First-principles data

At the DFT (r2SCAN) level, tetragonal Pd3Pt2 intermetallic in #139 shows a zz component of the Pt electric-field-gradient tensor in its principal axis system of -0.67 ×10²¹ V/m² and a platinum electric field gradient (EFG) asymmetry parameter of 0.00.
According to DFT (r2SCAN), rhombohedral CaLa2Y2 intermetallic in #166 has a zz component of the Ca electric-field-gradient tensor in its principal axis system of -0.42 ×10²¹ V/m², a calcium electric field gradient (EFG) asymmetry parameter of 0.00, a modulus of the calcium nuclear quadrupole coupling e²Qq/h of 0.411 MHz, a highest NQR transition frequency for Ca of 0.088 MHz, a zz component of the La electric-field-gradient tensor in its principal axis system of -4.32 ×10²¹ V/m² and a lanthanum electric field gradient (EFG) asymmetry parameter of 0.00.
At the DFT (r2SCAN) level, orthorhombic WFeRuIr intermetallic in #47 shows a zz component of the Ir electric-field-gradient tensor in its principal axis system of 10.0 ×10²¹ V/m², an iridium electric field gradient (EFG) asymmetry parameter of 0.90, a modulus of the iridium nuclear quadrupole coupling e²Qq/h of 198 MHz and a highest NQR transition frequency for Ir of 111 MHz.
According to DFT (r2SCAN), K4HgF6 in R-3c has a zz component of the Hg electric-field-gradient tensor in its principal axis system of -0.72 ×10²¹ V/m², a mercury electric field gradient (EFG) asymmetry parameter of 0.00, a modulus of the mercury nuclear quadrupole coupling e²Qq/h of 6.78 MHz and a highest NQR transition frequency for Hg of 3.39 MHz.
According to DFT (r2SCAN), tetragonal IrZnBi intermetallic in #139 has a zz component of the Ir electric-field-gradient tensor in its principal axis system of -15.9 ×10²¹ V/m², an iridium electric field gradient (EFG) asymmetry parameter of 0.00, a modulus of the iridium nuclear quadrupole coupling e²Qq/h of 314 MHz and a highest NQR transition frequency for Ir of 157 MHz.
At the r2SCAN+rVV10 level, cubic mercury selenide in #223 shows a zz component of the Hg electric-field-gradient tensor in its principal axis system of -13.6 ×10²¹ V/m², a mercury electric field gradient (EFG) asymmetry parameter of 0.00, a modulus of the mercury nuclear quadrupole coupling e²Qq/h of 127 MHz and a highest NQR transition frequency for Hg of 63.7 MHz.
At the r2SCAN+U level, trigonal nickel iridium fluoride NiIrF6 in #163 shows a zz component of the Ni electric-field-gradient tensor in its principal axis system of 0.114 ×10²¹ V/m², a modulus of the nickel nuclear quadrupole coupling e²Qq/h of 0.448 MHz, a highest NQR transition frequency for Ni of 0.224 MHz, a zz component of the Ir electric-field-gradient tensor in its principal axis system of 44.1 ×10²¹ V/m² and an iridium electric field gradient (EFG) asymmetry parameter of 0.00.
At the DFT (r2SCAN) level, BaMgAu2 in R-3m shows a zz component of the Au electric-field-gradient tensor in its principal axis system of 20.8 ×10²¹ V/m², a gold electric field gradient (EFG) asymmetry parameter of 0.00, a modulus of the gold nuclear quadrupole coupling e²Qq/h of 275 MHz and a highest NQR transition frequency for Au of 138 MHz.
According to DFT (r2SCAN), Sc4AuAl3 in P4/mmm has a zz component of the Au electric-field-gradient tensor in its principal axis system of -5.10 ×10²¹ V/m², a gold electric field gradient (EFG) asymmetry parameter of 0.00, a modulus of the gold nuclear quadrupole coupling e²Qq/h of 67.5 MHz and a highest NQR transition frequency for Au of 33.7 MHz.
At the DFT (r2SCAN) level, hexagonal ZrNiIr intermetallic in #194 shows a zz component of the Ir electric-field-gradient tensor in its principal axis system of -23.1 ×10²¹ V/m², an iridium electric field gradient (EFG) asymmetry parameter of 0.00, a modulus of the iridium nuclear quadrupole coupling e²Qq/h of 457 MHz and a highest NQR transition frequency for Ir of 228 MHz.
According to DFT (r2SCAN), triclinic strontium osmium oxide Sr3OsO6 in #2 has a zz component of the Os electric-field-gradient tensor in its principal axis system of -19.6 ×10²¹ V/m², an osmium electric field gradient (EFG) asymmetry parameter of 0.05, a modulus of the osmium nuclear quadrupole coupling e²Qq/h of 408 MHz and a highest NQR transition frequency for Os of 204 MHz.
According to DFT (r2SCAN), MgHg(SeO4)2 in C2/m has a zz component of the Hg electric-field-gradient tensor in its principal axis system of -32.9 ×10²¹ V/m² and a mercury electric field gradient (EFG) asymmetry parameter of 0.41.
At the DFT (r2SCAN) level, orthorhombic NiIr2 intermetallic in #71 shows a zz component of the Ir electric-field-gradient tensor in its principal axis system of -5.99 ×10²¹ V/m² and an iridium electric field gradient (EFG) asymmetry parameter of 0.03.
At the r2SCAN+rVV10 level, monoclinic Cu2HgI3Br in #8 shows a zz component of the Hg electric-field-gradient tensor in its principal axis system of 7.19 ×10²¹ V/m² and a mercury electric field gradient (EFG) asymmetry parameter of 0.12.
According to DFT (r2SCAN), orthorhombic Ca2AuGa3 intermetallic in #69 has a zz component of the Au electric-field-gradient tensor in its principal axis system of 41.0 ×10²¹ V/m², a gold electric field gradient (EFG) asymmetry parameter of 0.05, a modulus of the gold nuclear quadrupole coupling e²Qq/h of 543 MHz and a highest NQR transition frequency for Au of 272 MHz.
According to r2SCAN+rVV10, hexagonal lanthanum copper arsenide La6CuAs2 in #189 has a zz component of the Cu electric-field-gradient tensor in its principal axis system of 0.84 ×10²¹ V/m², a copper electric field gradient (EFG) asymmetry parameter of 0.15, a modulus of the copper nuclear quadrupole coupling e²Qq/h of 4.49 MHz, a highest NQR transition frequency for Cu of 2.25 MHz, a zz component of the As electric-field-gradient tensor in its principal axis system of -1.59 ×10²¹ V/m² and an arsenic electric field gradient (EFG) asymmetry parameter of 0.07.
At the DFT (r2SCAN) level, rhombohedral silver osmium fluoride Ag6OsF12 in #148 shows a zz component of the Ag electric-field-gradient tensor in its principal axis system of -5.16 ×10²¹ V/m², a silver electric field gradient (EFG) asymmetry parameter of 0.86, a zz component of the Os electric-field-gradient tensor in its principal axis system of 4.46 ×10²¹ V/m², an osmium electric field gradient (EFG) asymmetry parameter of 0.00, a modulus of the osmium nuclear quadrupole coupling e²Qq/h of 92.7 MHz and a highest NQR transition frequency for Os of 46.3 MHz.
According to DFT (r2SCAN), La2PtGe3 in Fmmm has a zz component of the Pt electric-field-gradient tensor in its principal axis system of 17.9 ×10²¹ V/m² and a platinum electric field gradient (EFG) asymmetry parameter of 0.01.
At the DFT (r2SCAN) level, orthorhombic Ag7Au2In2Sn intermetallic in #44 shows a zz component of the Au electric-field-gradient tensor in its principal axis system of -12.1 ×10²¹ V/m², a gold electric field gradient (EFG) asymmetry parameter of 0.69, a modulus of the gold nuclear quadrupole coupling e²Qq/h of 160 MHz and a highest NQR transition frequency for Au of 85.9 MHz.
At the DFT (r2SCAN) level, Ba3Pt2In9 in Immm shows a zz component of the Pt electric-field-gradient tensor in its principal axis system of 11.5 ×10²¹ V/m² and a platinum electric field gradient (EFG) asymmetry parameter of 0.23.
According to DFT (r2SCAN), monoclinic La4IrPtAu2 intermetallic in #10 has a zz component of the Ir electric-field-gradient tensor in its principal axis system of -5.92 ×10²¹ V/m², an iridium electric field gradient (EFG) asymmetry parameter of 0.27, a modulus of the iridium nuclear quadrupole coupling e²Qq/h of 117 MHz, a highest NQR transition frequency for Ir of 59.1 MHz, a zz component of the Pt electric-field-gradient tensor in its principal axis system of -6.85 ×10²¹ V/m² and a platinum electric field gradient (EFG) asymmetry parameter of 0.01.
At the DFT (r2SCAN) level, Hf3RhIrCuAl3 in P-6 shows a zz component of the Ir electric-field-gradient tensor in its principal axis system of 41.4 ×10²¹ V/m², an iridium electric field gradient (EFG) asymmetry parameter of 0.00, a modulus of the iridium nuclear quadrupole coupling e²Qq/h of 817 MHz and a highest NQR transition frequency for Ir of 409 MHz.
At the DFT (r2SCAN) level, SrAu2In in P63/mmc shows a zz component of the Au electric-field-gradient tensor in its principal axis system of 15.6 ×10²¹ V/m² and a gold electric field gradient (EFG) asymmetry parameter of 0.00.
At the DFT (r2SCAN) level, tetragonal bismuth iridium oxide Bi2IrO6 in #136 shows a zz component of the Ir electric-field-gradient tensor in its principal axis system of 17.4 ×10²¹ V/m² and an iridium electric field gradient (EFG) asymmetry parameter of 0.10.